formula  symmetry  method  result
WMo4Cr  P4/mmm, No. 123  r²SCAN  Js 0.041 T; spin polarisation at the Fermi level -13 %
ordered CoSb0.25As0.75  Pm, No. 6  r²SCAN  Js 0.004 T; spin polarisation at the Fermi level -1 %
PuVF6  P-1, No. 2  r2SCAN+U  Js 0.74 T
CoCrRuO6  P4_2nm, No. 102  r2SCAN+U  Js 0.41 T; spin polarisation at the Fermi level 31 %